According to r2SCAN+rVV10, an N atom (bonded to 2 C and Si, and to Hf of the surface) of intact adsorbed SiMe3(NMe2) on a-HfO$_{2}$ (6.7 OH/nm²) (adsorbate coverage of 0.84 per nm²) (remark: one small patch, and a learned potential made the glass) has a bond length N-C of 1.48 Å, a bond length N-Si of 1.81 Å, a bond length N-Hf (to the surface) of 2.67 Å and a height above the adsorbate-free surface's top heavy atom of -1.0 Å.
According to r2SCAN+rVV10, an N atom (in C2H6N; bonded to 2 C, and to Si of the surface) of reacted Ta(NMe2)5 (split into C8H24N4Ta (on Co and Si) and C2H6N (on Si)) on (111)-oriented CoSi$_{2}$ with a bare surface ending in the atomic planes Si, Co, Si (adsorbate coverage of 0.91 per nm²) (remark: other products may be lower) has a bond length N-C of 1.45 Å, a bond length N-Si (to the surface) of 1.78 Å and a height above the adsorbate-free surface's top heavy atom of 1.8 Å.
At the r2SCAN+rVV10 level, an N atom (in C6H15HfN2; bonded to 2 C and Hf; accepting an H bond from O) of the adsorbed product of the step O-Hf(NEtMe)3* → O-Hf(NEtMe)(NMeCHMe)* + HNEtMe (earlier: Hf(NEtMe)4 binds at O-H and loses NEtMe as HNEtMe) on α-cristobalite SiO2(101) with 4.9 single silanols per nm² (coverage 0.61 per nm²) (remark: the product may have lower forms) shows a bond length N-C of 1.47 Å, a bond length N-Hf of 2.12 Å, a hydrogen-bond length from H to its acceptor (accepted from O) of 1.55 Å and a height above the adsorbate-free surface's top heavy atom of 1.6 Å.
At the r2SCAN+rVV10 level, an N atom (bonded to 2 C, and to Zr of the surface) of intact adsorbed pyridine on bare monoclinic ZrO2(-111) (coverage 0.75 per nm²) shows a bond length N-C of 1.34 Å, a bond length N-Zr (to the surface) of 2.41 Å and a height above the adsorbate-free surface's top heavy atom of 1.1 Å.
At the RPBE at r2SCAN's lattice level, interstitial N next to interstitial O in 4H-SiC (P63mc) (4H polytype, charge -1, Cs symmetry) shows a bond length N-C (at the defect) of 1.420 Å and a bond length O-C (at the defect) of 1.433 Å.
At the r2SCAN+rVV10 level, an N atom (bonded to 2 C and Si, and to Mg of the surface) of intact adsorbed SiMe3(NMe2) on clean MgO(100) surface (adsorbate coverage of 0.71 per nm²) shows a bond length N-C of 1.47 Å, a bond length N-Si of 1.78 Å, a bond length N-Mg (to the surface) of 2.46 Å and a height above the adsorbate-free surface's top heavy atom of 2.6 Å.
At the r2SCAN+rVV10 level, an N atom (bonded to 2 C and Si; one of 3 alike) of intact adsorbed SiH(NMe2)3 on pristine Ir(111) (adsorbate coverage of 0.98 per nm²) (remark: at best metastable, as a reacted form is lower) shows a bond length N-C of 1.45 Å, a bond length N-Si of 1.69 Å and a height above the adsorbate-free surface's top heavy atom of 3.8 Å.
At the r2SCAN+rVV10 level, an N atom (bonded to 3 C) of gaseous trimethylamine (NMe3) (gas phase, single molecule) shows a bond length N-C of 1.45 Å.